Calculated properties

[PBEsol on r2SCAN geometries] RuTi (Pm3̄m), vacancy-assisted Na migration, on Ti's site, paired with a vacancy of Ti (remark: the same calculation in r2SCAN missed its lab check; may not be converged with the cell's size; an upper bound): activation energy of diffusion at a fixed vacancy concentration = 3.06 eV
[PBEsol on r2SCAN geometries] MoC (P6̄m2), vacancy-assisted Sn migration, on Mo's site, paired with a vacancy of Mo (remark: the same calculation in r2SCAN missed its lab check): activation energy of diffusion at a fixed vacancy concentration = 2.80 eV
[PBEsol on r2SCAN geometries] Ni2Al3 (P-3m1), Rh migration by the vacancy mechanism, on Ni's site, paired with a vacancy of Ni (remark: the same calculation in r2SCAN missed its lab check): activation energy of diffusion at a fixed vacancy concentration = 2.62 eV
[r²SCAN] V₂AlC (P6₃/mmc), vacancy-assisted Ag migration, on Al's site, paired with a vacancy of Al (remark: this method missed its lab check): activation energy of diffusion at a fixed vacancy concentration = 0.91 eV
[r²SCAN] ScAl (Pm3̄m), vacancy-assisted Fe migration, on Sc's site, paired with a vacancy of Sc (remark: this method missed its lab check; may not be converged with the cell's size): activation energy of diffusion at a fixed vacancy concentration = 1.25 eV
[r²SCAN] TaN (P6̄2m), vacancy-assisted Be migration, on Ta's site, paired with a vacancy of Ta (remark: this method missed its lab check; may not be converged with the cell's size): activation energy of diffusion at a fixed vacancy concentration = 4.31 eV
[optB86b-vdW on r2SCAN geometries] NiAl (Pm3̄m), vacancy-assisted vanadium migration, on Ni's site, paired with a vacancy of Ni (remark: the same calculation in r2SCAN missed its lab check; an upper bound): activation energy of diffusion at a fixed vacancy concentration = 2.46 eV
[PBEsol on r2SCAN geometries] V2N (P-31m), Re migration by the vacancy mechanism, on V's site, paired with a vacancy of V (remark: the same calculation in r2SCAN missed its lab check): activation energy of diffusion at a fixed vacancy concentration = 3.04 eV
[r²SCAN] ZrC (Fm3̄m), vacancy-assisted Au migration, on C's site, paired with a vacancy of C (remark: this method missed its lab check): activation energy of diffusion at a fixed vacancy concentration = 3.42 eV
[optB86b-vdW on r2SCAN geometries] OsAl (Pm3̄m), vacancy-assisted Au migration, on Os's site, paired with a vacancy of Os (remark: the same calculation in r2SCAN missed its lab check; an upper bound): activation energy of diffusion at a fixed vacancy concentration = 2.78 eV
[RPBE on r2SCAN geometries] Ti₂CN (I4₁/amd), diffusion of Ti-site Pt via Ti vacancies, an ordered alloy (remark: the same calculation in r2SCAN missed its lab check): activation energy of diffusion at a fixed vacancy concentration = 2.94 eV
[optB86b-vdW on r2SCAN geometries] Nb₂N (P3̄1m), vacancy-assisted Mg migration, on Nb's site, paired with a vacancy of Nb (remark: the same calculation in r2SCAN missed its lab check): activation energy of diffusion at a fixed vacancy concentration = 3.13 eV
[r²SCAN] Mo2C (Pbcn), Na migration by the vacancy mechanism, on Mo's site, paired with a vacancy of Mo, axes a < c < b (remark: this method missed its lab check): activation energy of diffusion at a fixed vacancy concentration = 2.64 eV
[PBEsol on r2SCAN geometries] IrAl (Pm3̄m), vacancy-assisted Co migration, on Ir's site, paired with a vacancy of Ir (remark: the same calculation in r2SCAN missed its lab check; may not be converged with the cell's size; an upper bound): activation energy of diffusion at a fixed vacancy concentration = 4.70 eV
[PBEsol on r2SCAN geometries] Ta₂AlC (P6₃/mmc), vacancy-assisted K migration, on Al's site, paired with a vacancy of Al (remark: the same calculation in r2SCAN missed its lab check): activation energy of diffusion at a fixed vacancy concentration = 0.52 eV
[r²SCAN] NbB₂ (P6/mmm), vacancy-assisted Ge migration, on Nb's site, paired with a vacancy of Nb (remark: this method missed its lab check; the ideal crystal is unstable in this method; an upper bound): activation energy of diffusion at a fixed vacancy concentration = 3.99 eV